Calculated properties

- triclinic Ca2Ti5O9(1 2 -3) surface (space group P-1): r2SCAN+U (remark: with the H2O split) E_ads (H2O, metal/metalloid ion site) -2.19 eV, ΔΔE_ads(CO − H2O) at a metal/metalloid ion site -0.45 eV